BiGa2RuO8 (Cmmm, No. 65) was studied in HSE06 hybrid DFT, where its maximum absolute local magnetic moment on Ru (atomic-sphere integration) equals 0.60 Bohr magnetons.
Ti(H2PO4)(PO4) (P2_1/c, No. 14) was studied in r2SCAN+rVV10, where its mean net atomic charge of Ti from Bader analysis equals 2.48 e, its mean net atomic charge of H from Bader analysis equals 0.66 e, its mean net atomic charge of P from Bader analysis equals 3.90 e and its mean net atomic charge of O from Bader analysis equals -1.45 e.